First-principles data

| formula | system | method | result |
|---|---|---|---|
| gaseous SiCl(NMe2)2⁺ | singlet, cation of: chlorobis(dimethylamido)silicon | ωB97X-D3(BJ) | zero-point energy 4.661 eV |
| gaseous TaCl4(StBu) | name: (tert-butanethiolato)tetrachlorotantalum | ωB97X-D3(BJ) | zero-point energy 3.545 eV |
| gaseous CoMe(CO)⁺ | quartet, cation of: carbonyl(methyl)cobalt | ωB97X-D3(BJ) | zero-point energy 1.133 eV; min. harmonic vib. freq. 75 cm⁻¹; highest harmonic frequency 3166 cm⁻¹ |
| gaseous Cl2 | name: chlorine | ωB97X-D3(BJ) | zero-point energy 0.036 eV; harmonic wavenumber (ωe) 587 cm⁻¹ |
| gaseous HfCl(NH2)⁻ | doublet, anion of: amidochlorohafnium | ωB97X-D3(BJ) | zero-point energy 0.638 eV; min. harmonic vib. freq. 47 cm⁻¹; highest harmonic frequency 3650 cm⁻¹ |
| gaseous CH2FCH2⁺ | singlet, rearranged, cation of: 2-fluoroethyl radical | ωB97X-D3(BJ) | zero-point energy 1.494 eV; min. harmonic vib. freq. 118 cm⁻¹; highest harmonic frequency 3203 cm⁻¹ |
| gaseous WO2(OH)(OtBu)⁻ | doublet, anion of: (tert-butoxo)(hydroxo)dioxotungsten | ωB97X-D3(BJ) | zero-point energy 3.951 eV |
| gaseous SiH2(thf)⁻ | doublet, in loosely held pieces, anion of: dihydrido(tetrahydrofuran)silicon | ωB97X-D3(BJ) | zero-point energy 3.549 eV |
| gaseous MoCl3(OMe)⁺ | doublet, cation of: trichloro(methoxo)molybdenum | ωB97X-D3(BJ) | zero-point energy 1.262 eV |
| gaseous Ir(CNMe) | name: (methyl isocyanide)iridium | ωB97X-D3(BJ) | zero-point energy 1.293 eV; min. harmonic vib. freq. 70 cm⁻¹; highest harmonic frequency 3148 cm⁻¹ |
| gaseous Ni(MeCp)2 | name: bis(methylcyclopentadienyl)nickel | ωB97X-D3(BJ) | zero-point energy 6.097 eV |
| gaseous GeMe3(SMe)⁺ | doublet, cation of: (methanethiolato)trimethylgermane | ωB97X-D3(BJ) | zero-point energy 4.065 eV |